Simulation summary

GaLiS2 (space group Amm2) by GGA-PBEsol → calculated density 2.926 g/cm3, average nearest-neighbor distance ⟨dNN⟩ 2.267 Å, lattice constant a 7.745 Å, unit cell dimension b 7.663 Å, c-axis lattice parameter 10.77 Å; vs measured: GaLiS2 (Pna21): density 2.94 g/cm³ (calculated X-ray density)
Sr2YRuO6 (space group P4/mmm) by r2SCAN meta-GGA → calculated density 5.383 g/cm3, average nearest-neighbor distance ⟨dNN⟩ 2.183 Å, lattice constant a 4.159 Å, c-axis lattice parameter 8.226 Å, Y-site bond length averaged over the 6 nearest neighbours 2.132 Å
InCr4BaO7 (space group F-43m) by r2SCAN meta-GGA → calculated density 5.466 g/cm3, average nearest-neighbor distance ⟨dNN⟩ 2.049 Å, lattice constant a 8.859 Å, Cr-site bond length averaged over the 4 nearest neighbours 1.958 Å
In5MnYb (space group P4/mmm) by r2SCAN meta-GGA → calculated density 7.999 g/cm3, average nearest-neighbor distance ⟨dNN⟩ 2.935 Å, lattice constant a 4.703 Å, c-axis lattice parameter 7.529 Å, Mn-site bond length averaged over the 8 nearest neighbours 2.819 Å